When Ir5Mo (#65) (at 4 GPa) is calculated with AM05, the mean density of states in a window of roughly ±0.2 eV centred on EF is 0.724 states/eV per atom.

We ran vdW-DF3-opt2 on AsB5P2Sb2 (#160) and found that its calculated VBM–CBM gap is 0.4 eV.

We ran BEEF-vdW on CsRb3K2As2 (P3m1) and found that its calculated VBM–CBM gap is 0.0 eV.

We ran MACE-MPA-0 (machine-learned potential) on AlGaNbTi (#47) (remark: without LO-TO splitting) and found that its highest Γ-point phonon frequency is 271 cm^-1.

We ran rMS-RPBEl on SiSn (#187) and found that its cell volume per atom is 28 A^3/atom.

When BiCuSSi (#160) is calculated with DFT-PBEsol, the C44 is 16.46 GPa, the Poisson's ratio (Voigt–Reuss–Hill average) is 0.307, the polycrystalline longitudinal elastic wave velocity vl is 3.925 km/s, the isotropic aggregate VS is 2.072 km/s and the θD^el is 244.2 K.

When AsC2PTi4 (#187) (using the Ti4C2SbP cell parameters) is calculated with DFT-PBEsol, the intrinsic resistivity at 300 K is 48 μΩ cm.

When HfGe2 (hafnium digermanide) (#70) (using the TiGe2 cell parameters) is calculated with SOGGA, the mean density of states in a window of roughly ±0.2 eV centred on EF is 0.279 states/eV per atom.

We ran DFT-r2SCAN on K2MgS4Zr (#10) and found that its cell volume per atom is 23 A^3/atom.

When Ti3RuPd4 (P4/mmm) is calculated with OFR2 (remark: doubtful: it includes the strain energy of another functional's geometry), the enthalpy of formation is -0.6 eV per atom.

We ran DFT-PBEsol on half-Heusler HfCoBi (F-43m) and found that its B0 is 138 GPa.

We ran HSEsol on RbPTe3 (Immm) and found that its calculated VBM–CBM gap is 0.0 eV.

We ran DFT-PBEsol on Ag2KPSe4 (#121) and found that its cell volume per atom is 25 A^3/atom.

We ran evGW0@r2SCAN on TeICl (P1) and found that its calculated minimum direct energy gap is 1.899 eV.

We ran mBEEF on Pb4SSe2Te (R3m) (at 2 GPa) and found that its cell volume per atom is 29 A^3/atom.

When MgPt6Ag (Fm-3m) is calculated with DFT (LDA), the cell volume per atom is 15 A^3/atom.